First-principles data

gaseous AlH(NHMe), name: hydrido(methylamido)aluminium
functional: ωB97X-D3(BJ)
ZPE: 1.646 eV
harmonic wavenumber of the lowest-frequency vibration: 171 cm⁻¹
ω_max (harmonic): 3621 cm⁻¹

CH3CNC adsorbed on Ni-terminated δ-Ni2Si(100) (axes b < a < c)
functional: rev-vdW-DF2
net QTAIM charge on the adsorbate: -1.34 e
work function shift on adsorption at 1 adsorbate per 1.05 nm²: -0.16 eV
ω_max of the adsorbate (harmonic): 3024 cm⁻¹

aqueous half-reaction [Cu(CO3)(H2O)4] + e⁻ ⇌ [Cu(CO3)(H2O)2]⁻ + 2 H2O, ligand, in any protonation state: carbonate
functional: PBE0-D3(BJ)/SMD//B3LYP-D4 with no outer waters and a literature proton hydration energy
remark: the same calculation in ωB97M-V/SMD missed its lab check; the method's mean absolute error on like measurements is 0.38 V
standard reduction potential on the SHE scale: -0.03 V

gas-phase dissociative electron attachment e⁻ + Mg(OH)(OiPr) → Mg(OH)⁻ + OiPr
functional: r2SCAN-D4//ωB97X-D3(BJ)
remark: not checked against measurements
thermodynamic threshold (T = 0 K): 2.83 eV

MoO adsorbed on Mo(321) precovered with 16.2 Si per nm², 1.11 nm² cell
functional: rev-vdW-DF2
net QTAIM charge on the adsorbate: -0.75 e
work function change upon adsorption, ΔΦ: -0.02 eV
ω_max of the adsorbate (harmonic): 613 cm⁻¹

intermediate structure of antiparallel bilayer HfSe2 halfway between its AbC-AcB and AbC-BaC states, under a vertical pressure of 8 GPa, sites lettered from the bottom, anions in capitals
functional: rev-vdW-DF2
remark: not checked against measurements; sensitive to the choice of valence shells
relative enthalpy H_rel (reference: AbC AcB stacking): 60.49 meV per unit cell
perpendicular distance between facing atomic planes of neighbouring layers: 2.648 angstrom

amorphous Al2O3 surface with an OH density of 7.2 nm⁻², reaction Hacac → acac* + H* (by O-H scission; Hacac = acetylacetone (enol)), 1.11 nm² cell, gas at 10 Pa
functional: transition-state theory on rev-vdW-DF2//r2SCAN+rVV10
remark: this method missed its lab check on sticking probabilities; a lower path may exist; one patch of a glass that a learned potential made; the product can fall back, so it assumes a further step that takes 1 s; the slab has a lower form; with estimated vibrations
log10 of the net rate per site in s⁻¹ at 150 °C, ignoring competing reactions: -3.8
log10 of the net rate per site in s⁻¹ at 250 °C, ignoring competing reactions: -5.8
log10 of the net rate per site in s⁻¹ at 350 °C, ignoring competing reactions: -7.3
log10 of the net rate per site in s⁻¹ at 450 °C, ignoring competing reactions: -8.3

wurtzite GaN [P63mc, #186], Ge on the N site (GeN), charge +2, spin 3/2, about C3v symmetry, nucleus: Ga with 3 N at 1.90 Å and 1 Ge at 2.39 Å, 2.39 Å from the atom with the most spin, mean of 3 alike
functional: DFT-HSE06
remark: the isotropic part lacks core polarization
⁶⁹Ga isotropic hyperfine coupling: -26.6 MHz
Ga-69 dipolar hyperfine constant A_dip (A∥ = A_iso + 2A_dip): 17.8 MHz

thermal ALD of PtSi on Si-terminated PtSi(011) (axes b < a < c) from Pt(CH3)2(CO)2, then Si2Cl6, then H2, doses: 10 Pa for 2 s then 100 Pa for 10 s then 100 Pa for 10 s, with 5 s purges
functional: a mean-field microkinetic model on r2SCAN+rVV10//rev-vdW-DF2 (worse than guessing on published processes)
remark: this model missed its lab check; growth from the precursor alone may be false; the model has no sink for the precursor's carbon, so any that stays limits growth; saturation is unsure, as dense layers rebuild the surface; unlimited, CVD-like growth from an endless supply of gas, off the film's composition, with solid C favoured
net growth per cycle (GPC) of Pt at 300 °C: 2.8 atoms/nm²
net growth per cycle (GPC) of Si at 300 °C: 0.00 atoms/nm²
net growth per cycle (GPC) of Pt at 400 °C: 14 atoms/nm²
net growth per cycle (GPC) of Si at 400 °C: 0.00 atoms/nm²

gaseous Rh(iPr-amd)(CO)⁻, doublet, anion of: carbonyl(N,N'-diisopropylacetamidinato)rhodium
functional: ωB97X-D3(BJ)
ZPE: 6.843 eV

single Ag atom on free-standing monolayer 1H-WS2 with one S of the top layer substituted by O, where it lands from below
functional: r2SCAN+rVV10
remark: this method missed its lab check
z − z_mid, with z_mid the mid-plane of the sheet: -3.68 angstrom

α-cristobalite SiO2(101) (4.9 single silanols per nm²) with adsorbed CH3I, coverage 0.61 per nm², intact
functional: r2SCAN+rVV10
net atoms-in-molecules (Bader) charge on the adsorbate: 0.04 e
shift in the local vacuum level above the surface upon adsorption: -0.13 eV

an extra Ti atom in amorphous Ta36Si14N50, relaxed from the largest voids, mean over sites
functional: RPBE on r2SCAN geometries
remark: the same calculation in r2SCAN missed its lab check; a learned potential made the glass; the glass settled further at some sites; single hops understate the barrier to diffusion
single-hop diffusion barrier, easiest hop: 1.54 eV
solution energy at the easiest hop's saddle against bulk Ti: 0.26 eV

transition state of the gas-phase reaction Mo(MeCp)(CO)2(NO) + C6H5OH → Mo(OC6H5)(CO)2(NO) + MeCpH, singlet path; second reactant: a molecular model of a phenolic hydroxyl; surface modeled: an oxidised carbon mask, or a resist; MeCpH: 1-methylcyclopentadiene
functional: ωB97X-D3(BJ)
r_H–C (forming bond): 1.31 angstrom
Mayer bond order of the forming H-C bond: 0.58

the gas-phase dissociative ionization e⁻ + SiH(NsBu2) → SiH⁺ + NsBu2 + 2 e⁻
functional: ωB97M-V//ωB97X-D3(BJ)
remark: not checked against measurements
thermodynamic threshold (T = 0 K): 11.74 eV

gas-phase EI fragmentation IrF2Cl2 + e⁻ → [IrF2Cl]⁺ + Cl + 2e⁻
functional: r2SCAN-D4//ωB97X-D3(BJ)
remark: not checked against measurements; a ground state's spin is unsure
thermodynamic threshold (T = 0 K): 13.09 eV